compound	symmetry	functional	average volume per atom [Å³/atom]
Sc2Zn2Sn	C2/m	DFT (LDA)	18
Zr3In2Ga	P4/mmm, no. 123	HISS	21
Co3Pt4Ni2	C2/m, no. 12	EAM (force field)	13
CaScSe2	R-3m, no. 166	PET-MAD-S 1.6 (machine-learned potential)	23